DFT results

Experimentally, Ca1 Ga2 O4 (phase not stated) has a refractive index of 1.778 (at 589 nm, greatest principal value). At the r2SCAN meta-GGA level, Ca1 Ga2 O4 (Ama2) shows a refractive index for polarisation parallel to the a-axis of 1.772, a refractive index for light polarized along the b axis of 1.778 and a nc of 1.814. At the r2SCAN meta-GGA level, CdC7H2O6·3H2O (P1) shows a n for E ∥ (θ = 70° from z, φ = −126° from x) of 1.479, a n for E ∥ (θ = 82° from z, φ = 141° from x) of 1.734 and a n for E ∥ (θ = 22° from z, φ = 30° from x) of 1.797. According to r2SCAN and r2SCAN+rVV10, Cd2TeSe (P-4m2) has a no of 2.667 and a nc of 2.664. At the r2SCAN and r2SCAN+rVV10 level, Ag3 Nb1 S2 Se2 (Cmm2) shows a refractive index for polarisation parallel to the a-axis of 2.272, a refractive index for light polarized along the b axis of 2.295 and a nc of 2.269.